{"compound": "hydroxylated β-Ga2O3(010), with 5.8 terminal OH and 5.8 bridging OH per nm², after replacing 11.6 OH per nm² by Cl", "system": "removal of one surface atom as GaCl3(g), 1.37 nm² cell", "method": "r2SCAN+rVV10", "remark": "not checked against measurements; a rebuilt layer, which a real surface needn't reach; an upper bound", "removal energy (at the easiest site found, with any ligands taken from the surface) [eV]": 1.77}